Calculated properties

ordered PtHg0.25Zn0.75 (space group Pmmm) by r2SCAN -> E_f -0.5 eV per atom
CdI (space group R-3m) by HSEsol -> E_f -0.5 eV per atom
GaSiSe (space group R-3m) by r2SCAN+rVV10 -> E_f -0.4 eV per atom
MoSeS (space group P-3m1) by r2SCAN+rVV10 -> E_f -0.9 eV per atom
MgScB4 (space group Cmmm) by r2SCAN -> E_f -0.4 eV per atom
TaZrPbTlO6 (space group Aem2) by HSE06 -> E_f -2.4 eV per atom
MgV2O4 (space group I41/amd) by r2SCAN -> E_f -2.8 eV per atom
TlAgSiP2 (space group C2/m) by r2SCAN -> E_f 0.0 eV per atom
NiNa6O4 (space group Cc) by r2SCAN+U -> E_f -1.4 eV per atom
Au5Gd3O12 (space group P-1) by r2SCAN -> E_f -1.6 eV per atom
Li8Mg4Hg3ZnP8 (space group P-4) by r2SCAN -> E_f -0.7 eV per atom
MoHf2O6 (space group P-1) by r2SCAN+U -> E_f -3.2 eV per atom
LuOBr (space group P4/nmm) by r2SCAN+rVV10 -> E_f -3.2 eV per atom
VW3Se5S3 (space group R3m) by r2SCAN+rVV10 -> E_f -0.7 eV per atom
CePbTeO6 (space group Pna21) by PBEsol -> E_f -1.9 eV per atom
ordered RuSe0.5S1.5 (space group P21) by r2SCAN -> E_f -0.6 eV per atom
PaC2 (space group I4/mmm) by r2SCAN -> E_f -0.4 eV per atom
Au4AgI4Cl (space group I212121) by HSEsol -> E_f -0.1 eV per atom
MoSiP4 (space group R3m) by r2SCAN -> E_f -0.2 eV per atom
KCaVO4 (space group P21/c) by HSE06 -> E_f -2.6 eV per atom
ordered BeTe0.8Se0.2 (space group I-4) by r2SCAN+rVV10 -> E_f -0.5 eV per atom
Be3Au3Pd (space group R3c) by PBEsol -> E_f -0.2 eV per atom
Na5(IO3)4F·2H2O (space group I4) by r2SCAN+rVV10 -> E_f -1.1 eV per atom
Ta2Al3LaSr2Ba2O15 (space group R-3m) by r2SCAN -> E_f -3.4 eV per atom